First-principles data

At the r²SCAN+U level, Ni3MoO6 in P21/c shows a density of 5.83 g/cm³ and an energy above competing phases of 36 meV/atom.